{"formula": "gas-phase Fe(CO)2(NO) fragmentation yielding Fe(CO)2 and NO", "xc": "PBE0-D3(BJ)//ωB97X-D3(BJ)", "remark": "not checked against measurements; the double hybrid and the other functionals disagree", "bond dissociation energy D_0 [eV]": 2.22}